Calculated properties

At the r2SCAN meta-GGA level, an O atom (bonded to 1 In, 1 Ga and 1 Zn; 3.13 Å from the defect) at an O vacancy holding two H (charge +2; as one H on metal and a hydroxyl; the missing O was bonded to 2 In and 2 Zn; nearest metals Zn at 1.9 Å, Zn at 2.0 Å, In at 2.3 Å, In at 2.7 Å and Ga at 3.5 Å) in low-density a-InGaZnO4 model with ρ = 5.24 g·cm⁻³ (remark: such values missed their lab check; a learned potential made the glass) shows a ¹⁷O quadrupole coupling C_Q (eQV_zz/h) of 5.91 MHz and an asymmetry ηQ of the quadrupole coupling tensor of 0.15.